{"compound": "SrCo4Sb12", "space_group": "Im-3", "method": "r2SCAN meta-GGA", "main component Vzz of the EFG tensor at Sr [×10²¹ V/m²]": 0.00, "main component Vzz of the EFG tensor at Co [×10²¹ V/m²]": -0.96, "EFG asymmetry (Co)": 0.00, "Co quadrupolar coupling constant CQ (absolute value) [MHz]": 9.74, "position of the highest-frequency peak in the cobalt NQR spectrum [MHz]": 2.09, "main component Vzz of the EFG tensor at Sb [×10²¹ V/m²]": -14.7}
{"compound": "orthorhombic CdF₇HfRb", "space_group": "Cmcm, No. 63", "method": "r2SCAN meta-GGA", "main component Vzz of the EFG tensor at Hf [×10²¹ V/m²]": -4.62, "EFG asymmetry (Hf)": 0.83, "Hf quadrupolar coupling constant CQ (absolute value) [MHz]": 376, "position of the highest-frequency peak in the hafnium NQR spectrum [MHz]": 74.7}
{"compound": "monoclinic In(NO₃)₃ (indium(III) nitrate)", "space_group": "Cc, No. 9", "method": "r2SCAN meta-GGA", "main component Vzz of the EFG tensor at In [×10²¹ V/m²]": 3.04, "EFG asymmetry (In)": 0.34, "In quadrupolar coupling constant CQ (absolute value) [MHz]": 56.7, "position of the highest-frequency peak in the indium NQR spectrum [MHz]": 9.36}
{"compound": "AgTaTe4", "space_group": "P-1", "method": "r2SCAN+rVV10", "main component Vzz of the EFG tensor at Ag [×10²¹ V/m²]": -9.62, "EFG asymmetry (Ag)": 0.80, "main component Vzz of the EFG tensor at Ta [×10²¹ V/m²]": -9.15, "EFG asymmetry (Ta)": 0.71, "Ta quadrupolar coupling constant CQ (absolute value) [MHz]": 702, "position of the highest-frequency peak in the tantalum NQR spectrum [MHz]": 142}
{"compound": "cubic Al₇Pd₁₆Zr₆", "space_group": "Fm3̄m, No. 225", "method": "r2SCAN meta-GGA", "main component Vzz of the EFG tensor at Zr [×10²¹ V/m²]": 5.51, "EFG asymmetry (Zr)": 0.00, "Zr quadrupolar coupling constant CQ (absolute value) [MHz]": 23.5, "position of the highest-frequency peak in the zirconium NQR spectrum [MHz]": 7.04}
{"compound": "monoclinic CdScTe₃Tl", "space_group": "P2₁/m, No. 11", "method": "r2SCAN+rVV10", "main component Vzz of the EFG tensor at Tl [×10²¹ V/m²]": 7.21, "EFG asymmetry (Tl)": 0.17, "main component Vzz of the EFG tensor at Cd [×10²¹ V/m²]": -2.94, "EFG asymmetry (Cd)": 0.33, "main component Vzz of the EFG tensor at Sc [×10²¹ V/m²]": 1.04, "EFG asymmetry (Sc)": 0.17}
{"compound": "trigonal CGaMnTi", "space_group": "P3̄m1, No. 164", "method": "r2SCAN meta-GGA", "main component Vzz of the EFG tensor at Ti [×10²¹ V/m²]": 2.35, "EFG asymmetry (Ti)": 0.00, "Ti quadrupolar coupling constant CQ (absolute value) [MHz]": 14.1, "position of the highest-frequency peak in the titanium NQR spectrum [MHz]": 3.01, "main component Vzz of the EFG tensor at Mn [×10²¹ V/m²]": -1.30, "EFG asymmetry (Mn)": 0.00}
{"compound": "tetragonal BaCuSn₂Zn", "space_group": "I4̄m2, No. 119", "method": "r2SCAN meta-GGA", "main component Vzz of the EFG tensor at Sn [×10²¹ V/m²]": 10.9, "EFG asymmetry (Sn)": 0.31}
{"compound": "BaGaGe", "space_group": "P63/mmc", "method": "r2SCAN meta-GGA", "main component Vzz of the EFG tensor at Ga [×10²¹ V/m²]": -0.36, "EFG asymmetry (Ga)": 0.00, "Ga quadrupolar coupling constant CQ (absolute value) [MHz]": 1.50, "position of the highest-frequency peak in the gallium NQR spectrum [MHz]": 0.752, "main component Vzz of the EFG tensor at Ge [×10²¹ V/m²]": -4.60, "EFG asymmetry (Ge)": 0.00}
{"compound": "ScV4Ru5", "space_group": "P4/mmm", "method": "r2SCAN meta-GGA", "main component Vzz of the EFG tensor at Sc [×10²¹ V/m²]": -0.20, "EFG asymmetry (Sc)": 0.00, "Sc quadrupolar coupling constant CQ (absolute value) [MHz]": 1.08, "position of the highest-frequency peak in the scandium NQR spectrum [MHz]": 0.232}
{"compound": "monoclinic (H₃O)₄(SO₄)₂·9H₂O", "space_group": "Cm, No. 8", "method": "r2SCAN+rVV10", "main component Vzz of the EFG tensor at S [×10²¹ V/m²]": 1.19, "EFG asymmetry (S)": 0.97, "S quadrupolar coupling constant CQ (absolute value) [MHz]": 2.00, "position of the highest-frequency peak in the sulfur NQR spectrum [MHz]": 1.14}
{"compound": "rhombohedral Co₈Mg₃Mn", "space_group": "R3m, No. 160", "method": "r2SCAN meta-GGA", "main component Vzz of the EFG tensor at Mn [×10²¹ V/m²]": -0.45, "EFG asymmetry (Mn)": 0.00, "Mn quadrupolar coupling constant CQ (absolute value) [MHz]": 3.56, "position of the highest-frequency peak in the manganese NQR spectrum [MHz]": 1.07}
{"compound": "tetragonal Au₄Ca₅Rh", "space_group": "P4/mmm, No. 123", "method": "r2SCAN meta-GGA", "main component Vzz of the EFG tensor at Rh [×10²¹ V/m²]": 1.54, "EFG asymmetry (Rh)": 0.00}
{"compound": "orthorhombic Au₈In₂Zn", "space_group": "Immm, No. 71", "method": "r2SCAN meta-GGA", "main component Vzz of the EFG tensor at Zn [×10²¹ V/m²]": -3.11, "EFG asymmetry (Zn)": 0.64, "Zn quadrupolar coupling constant CQ (absolute value) [MHz]": 9.17, "position of the highest-frequency peak in the zinc NQR spectrum [MHz]": 2.58, "main component Vzz of the EFG tensor at In [×10²¹ V/m²]": 6.20, "EFG asymmetry (In)": 0.31}
{"compound": "cubic BaCa₂F", "space_group": "Fd3̄m, No. 227", "method": "r2SCAN+rVV10", "main component Vzz of the EFG tensor at Ba [×10²¹ V/m²]": 0.00, "main component Vzz of the EFG tensor at Ca [×10²¹ V/m²]": -4.09, "EFG asymmetry (Ca)": 0.00, "Ca quadrupolar coupling constant CQ (absolute value) [MHz]": 4.04, "position of the highest-frequency peak in the calcium NQR spectrum [MHz]": 0.865, "main component Vzz of the EFG tensor at F [×10²¹ V/m²]": 0.00}
{"compound": "BaSr4S5", "space_group": "Immm", "method": "r2SCAN+rVV10", "main component Vzz of the EFG tensor at Ba [×10²¹ V/m²]": 4.52, "EFG asymmetry (Ba)": 0.95, "Ba quadrupolar coupling constant CQ (absolute value) [MHz]": 25.8, "position of the highest-frequency peak in the barium NQR spectrum [MHz]": 14.7}